Simulation summary

| Formula | Symmetry | Case | Method | Remark | Result |
|---|---|---|---|---|---|
| amorphous 2:1:3 indium-gallium-zinc oxide | - | Zn atom (bonded to 4 O; 2.64 Å from the defect) at an O vacancy holding one H (charge -1; as H on metal; the missing O was bonded to 3 In and 1 Zn; nearest metals In at 2.0 Å, In at 2.1 Å, Zn at 2.4 Å, Zn at 3.2 Å and Zn at 3.2 Å) | LAK on r2SCAN geometries | such values missed their lab check; a learned potential made the glass; it may ionize in a larger cell; metals trap two of the electrons, and in HSE06 such forms are almost never as stable as charge +1; includes a lasting rearrangement of the glass | C_Q(⁶⁷Zn) 19.7 MHz |
| OH on Se's site in free-standing monolayer GeSe (puckered) | - | - | r2SCAN+rVV10+SOC | such values missed their lab check | trap level E<sub>t</sub> − E<sub>v</sub> (+/-) 0.60 eV; trap depth E<sub>c</sub> − E<sub>t</sub> (+/-) 0.97 eV; ε(+1/-1) vs. vacuum -4.37 eV |
| HF<sub>2</sub>⁻ attack on a SiF<sub>3</sub>-OSiF<sub>3</sub> cluster representing SiO<sub>2</sub> with Si–O bond rupture in aqueous medium | - | 1 M etchant, 3 more waters treated explicitly, associative channel | LC-ωPBE-D3(BJ)/SMD//B3LYP-D4 | this method missed its lab check | relative Gibbs energy of intermediate 1 (adduct, 25 °C, separated reactants = 0) -30.2 kJ/mol; Gibbs energy change from the separated reactants to transition state 2 (formation of the Si–F bond accompanied by hydrogen transfer) at 25 °C -22.4 kJ/mol; ΔG of the second intermediate vs. separated reactants (adduct, 25 °C) -54.8 kJ/mol; TS3 free energy vs. free reactants (H transfer with Si-O bond rupture, 25 °C) -36.5 kJ/mol; free energy of the product complex with respect to the isolated reactants at 25 °C -60.5 kJ/mol |
| Pd dopant at the fcc-Cu Σ27[1-10](115) STGB | - | one impurity atom per 1.00 nm² | DFT (r2SCAN) | this method missed its lab check | min E<sub>seg</sub> vs. substitutional solute in bulk Cu (E<sub>seg</sub> < 0: segregation favored) -0.31 eV |
| W | Pm-3n | Cl migration by the interstitial mechanism, under 1 bar each of HCl and H2, as if the solution stayed dilute and no compound formed | RPBE + harmonic transition-state theory on rescaled r2SCAN geometries and vibrations | not checked against measurements | base-10 logarithm of the permeability in atoms per meter per second at 100 °C -95.4; base-10 logarithm of the permeability in atoms per meter per second at 400 °C -45.2; base-10 logarithm of the permeability in atoms per meter per second at 800 °C -21.8 |
| gaseous SiF4(py) | - | name: tetrafluoro(pyridine)silicon | binary-encounter-Bethe (BEB) theory on Hartree-Fock orbitals with an ωB97M-V threshold | this method missed its lab check | maximum total electron-impact ionization cross section 16.1 Å² |
| monoclinic Hf<sub>0.5</sub>Zr<sub>0.5</sub>O<sub>2</sub> of space group P21/c doped with Ga (3.12% of cation sites) and Sc (3.12% of cation sites), compensated by vacancies on 1.56% of O sites | - | zero pressure, one Hf<sub>15</sub>Zr<sub>15</sub>GaScO<sub>63</sub> SQS | DFT (PBEsol) | - | tr(ε^S)/3 (static, relative) 19.5; smallest principal static relative permittivity, strain-clamped 16.5; ε<sub>2</sub>^S (static, ε<sub>1</sub>^S ≤ ε<sub>2</sub>^S ≤ ε<sub>3</sub>^S, principal values) 20.4; highest principal static k value at fixed strain 21.6 |
| single Rh-for-Ta substitution 3.7 Å deep in the N-terminated ε-TaN(10-11) slab | - | - | rev-vdW-DF2 | metastable, as a structure with a displaced host atom lies lower | perpendicular height of rhodium measured from the outermost atoms of the clean surface -3.76 Å; Rh displacement from the ideal lattice site 0.67 Å; r(Rh–nearest N) 2.08 Å; r(Rh–nearest Ta) 2.63 Å; atoms-in-molecules (AIM) charge of rhodium 0.38 e; maximum relaxation distance of any host atom 0.11 Å |
| InGaZnO<sub>4</sub> (space group R3m) with 1.56% I substitution on the O sublattice (7.7×10²⁰ cm⁻³) | - | Ga and Zn separated into different layers, periodic neutral dopants, 1Ga+3Zn neighbor site, undoped r2SCAN lattice parameters, w/o SOC | TASK on r2SCAN geometries | not checked against measurements | E<sub>F</sub> − E<sub>CBM</sub> 0.945 eV |
| zircon (ZrSiO<sub>4</sub>) | - | boron substituting for oxygen | r2SCAN with HSE06 band edges | - | highest stable charge q 5 e |
| Sn on Ga's site near the interface of amorphous SiO2 on amorphous InGaZnO4 (model 2) | - | 3.5 Å into the amorphous InGaZnO4 from interface 1, at a site bonded to 4 O | TASK | one site in one model; shallow levels aren't counted | Fermi-level-independent charge state in the band gap of amorphous InGaZnO<sub>4</sub> 1 e |
| clean (110) surface of NiAl | - | Cl atom (bonded to W, and to Al of the surface; Cl-W 2.47 Å, Cl-surface Al 2.34 Å; one of 2 alike) of intact adsorbed WCl6, coverage = 1.08/nm2 | r2SCAN ΔSCF on r2SCAN+rVV10 geometries | not checked against measurements; partly dissociated, with a bond stretched by over 18%; may be in another magnetic state; at best metastable, as a reacted form is lower | BE(Cl 2p3/2) + Φ(adsorbate-free surface) − BE(Cl 2p3/2, Cl bonded to W in WCl<sub>6</sub> gas) -2.18 eV; Cl 2p3/2 BE shift, initial-state part (adsorbate-free surface WF added, reference: Cl bonded to W in gas-phase WCl<sub>6</sub>) -0.14 eV; Cl 2p3/2 BE shift due to final-state effects, referenced to Cl bound to W in WCl<sub>6</sub> vapor (WF of the adsorbate-free surface added to the BE) -2.04 eV |
| the gas-phase abstraction Rh(EtCp)(cod) + CH3 → Rh(cyclo[C(CH2CH2)CHCHCHCH])(cod) + CH4 | - | cod: 1,5-cyclooctadiene | transition-state theory with Eckart tunneling on ωB97M-V//ωB97X-D3(BJ) | not checked against measurements | common logarithm of the high-pressure limiting rate coefficient in cm³ molecule⁻¹ s⁻¹ at 100 °C -20.3; common logarithm of the high-pressure limiting rate coefficient in cm³ molecule⁻¹ s⁻¹ at 200 °C -19.1; common logarithm of the high-pressure limiting rate coefficient in cm³ molecule⁻¹ s⁻¹ at 300 °C -18.2; common logarithm of the high-pressure limiting rate coefficient in cm³ molecule⁻¹ s⁻¹ at 400 °C -17.5 |
| HfZrO<sub>4</sub> | #7 | carbon substituting for oxygen, 2Hf+2Zr-coordinated O site (mean 2.19 Å), net spin polarization 1 μB in the -1 charge state and 0 μB in the -2 charge state | HISS | one charge is never the lowest (negative U); such values missed their lab check | relaxation energy in charge state -1, from the equilibrium geometry of charge state -2 1.09 eV; Huang–Rhys factor for lattice relaxation after the charge-state change -2 → -1, evaluated in charge state -1 29; effective harmonic phonon energy of the q = -1 potential energy curve in the -1/-2 configuration coordinate diagram 31 meV; relaxation energy in charge state -2, from the equilibrium geometry of charge state -1 1.12 eV; Huang–Rhys factor for lattice relaxation after the charge-state change -1 → -2, evaluated in charge state -2 29; effective harmonic phonon energy of the q = -2 potential energy curve in the -1/-2 configuration coordinate diagram 32 meV |
| Ta2AlC | P63/mmc | Hf on Al's site | RPBE on r2SCAN geometries | not checked against measurements | dissolution energy of Hf with elemental bulk Hf and Al as reference states 0.75 eV |
| amorphous oxide of Ga and Zn in the atomic ratio 1:5 | - | Zn atom (bonded to 4 O; 2.77 Å from the defect) at an O vacancy (charge +2; the missing O was bonded to 1 Ga and 2 Zn; nearest metals Ga at 2.4 Å, Zn at 2.7 Å, Zn at 2.7 Å, Zn at 2.7 Å and Zn at 2.8 Å) | DFT (r2SCAN) | not checked against measurements; a learned potential made the glass; without the cell's charged background, about 0.2 eV higher per unit of positive charge; with the core hole its sign may differ | initial-state Zn 1s core-level binding energy shift relative to the Zn average in the defect-free film -0.36 eV; initial-state ΔBE(Zn 1s) vs. the same atom without the defect -0.40 eV |
| Si-doped AlSb (F-43m, 6.25% of Sb sites substituted, 1.1×10²¹ cm⁻³) | - | ordered neutral dopants, r2SCAN+rVV10 lattice parameters of the pristine host, spin-orbit coupling neglected | HSE06 on r2SCAN geometries | this method missed its lab check | m<sub>opt</sub> (pristine host, rigid-band model, equal hole density) 0.437 m_0; bare plasma energy for the same number of holes in the rigid bands of the undoped host 1.84 eV |
| amorphous SiO<sub>2</sub> with 4.1 OH groups/nm² | - | surface O atom (bonded to Si, and to Ge of the adsorbate; level with the adsorbate-free surface's top heavy atom; one of 2 alike) beside the adsorbed product of the step O-H* + O-GeCl3* → (O)2GeCl2* + HCl (earlier: GeCl4 binds at O-H and loses Cl as HCl), coverage = 0.69/nm2 | r2SCAN+rVV10 | one small patch, and a learned potential made the glass; the surface is metastable, as it has a lower form; the product may have lower forms | bond length d(O-Si) 1.61 Å; d(O–Ge_ads) 1.74 Å |
| bare AlN(10-10) slab | - | etch step *AlBr + HBr(g) → *AlBr-Br + H (on 1 N), where Br is shared with Al (HBr splitting its H-Br bond; once the site has reacted with 1 HBr), simulation box with 0.93 nm² in-plane area | rev-vdW-DF2//r2SCAN+rVV10 | not checked against measurements | energy change on adsorption of the intact reactant (negative if bound) -0.88 eV |
| Ti<sub>3</sub>SiC<sub>2</sub> | #194 | palladium substituting for titanium, energetically preferred site among the inequivalent ones | optB86b-vdW on r2SCAN geometries | not checked against measurements | dissolution energy of Pd with elemental bulk Pd and Ti as reference states 2.96 eV |
| exchange equilibrium [TiO(OH)<sub>4</sub>]^2- + C<sub>6</sub>H<sub>6</sub>O<sub>3</sub> <=> [TiO(C<sub>6</sub>H<sub>5</sub>O<sub>3</sub>)(OH)<sub>3</sub>]^2- + H<sub>2</sub>O in aqueous medium | - | ligand, in any protonation state: maltolate | ωB97M-V/SMD//B3LYP-D4 with 12 explicit outer waters plus a DLPNO-CCSD(T) correction found without them | not checked against measurements, and ωB97M-V/SMD's mean absolute error on binding constants is 2.5 log units | decimal logarithm of the equilibrium constant K at 25 °C 7.6 |
| SiMe3(NHSiMe3) adsorbed on bare Al(111) | - | coverage 0.91 per nm², intact | r2SCAN+rVV10 | - | ΔΦ<sub>ads</sub> -0.07 eV |
| bixbyite In<sub>2</sub>O<sub>3</sub> | #206 | pair made of carbon substituting for oxygen and zinc substituting for indium, ground-state configuration in each charge state | DFT (r2SCAN) | not checked against measurements | ΔV<sub>rel</sub> (q = +3, E<sub>F</sub> = E<sub>V</sub>) 12.1 Å³; relaxation volume in charge state +3 with the Fermi level at the conduction band minimum 28.3 Å³; biaxial strain coefficient of the defect formation energy ((001) plane, tensile positive), lowest value over all orientations, charge state +3, Fermi energy at the valence-band edge -184 meV/%; largest (most positive) strain derivative of the formation energy among defect orientations, (001) biaxial tension, charge state +3, Fermi level at the valence band maximum -25 meV/%; strain derivative of the defect formation energy for uniaxial stress along [110] (tensile strain positive), charge state +3, E<sub>F</sub> at the VBM, minimum over defect orientations -83 meV/%; max ∂E<sub>form</sub>/∂ε for [110] uniaxial stress, tension positive, maximum taken over orientations, charge state q = +3, ε<sub>F</sub> = VBM 7 meV/% |
| CHCCHCCHC_ads on rhodium (100) | - | - | optB88-vdW//rev-vdW-DF2 | the same calculation in rev-vdW-DF2 missed its lab check | energy of formation from CH<sub>4</sub>(g) and H<sub>2</sub>(g) 5.79 eV |